r²SCAN on r²SCAN+rVV10 geometries gives a C atom (in a molecule with no bond to the surface; bonded to 3 H and C) of intact adsorbed acetic acid on (101) face of alpha-cristobalite SiO2 with 2.4 O-bound trimethylsilyl groups and 2.4 OH groups per square nanometre (surface coverage 0.61 nm⁻²) (remark: one of several forms of this termination; at best metastable, as a reacted form is lower) a Bader charge on C in the ground state of 0.03 e, a net Bader charge of the core-ionized carbon atom, core-hole charge included of -1.11 e and a change in adsorbate Bader electron population from the ground state to the core-hole state (overestimates electron transfer) of 0.08.